Calculated properties

r2SCAN+rVV10 predicts that NaCs2SbS4 [C2] has a volume of 34 Å³ per atom.
r2SCAN+rVV10 predicts that Ca3ZrN4 [I4/mmm] has a volume of 14 Å³ per atom.